## Sr2MgZn, (110) film, about 14 Å thick (on the ordered crystal's own axes), with Cd for the outermost Zn
hybrid DFT (HSE06) results
work function: 2.77 eV